Computed values

[DFT (PBEsol)] hexagonal N3 Nb1 Ta2 (space group P-62c): mean density of states in a window of roughly ±0.4 eV centred on E_F = 0.113 states/eV per atom, Hill shear modulus = 190.6 GPa, Hill-averaged Young's modulus = 476.8 GPa, second-order elastic constant C11 = 545.5 GPa, second-order elastic constant C12 = 221.5 GPa, second-order elastic constant C13 = 164.4 GPa
[DFT-LDA] trigonal C3 Ge3 Si4 Sn2 (space group P3m1): mean density of states in a window of roughly ±0.4 eV centred on E_F = 0.200 states/eV per atom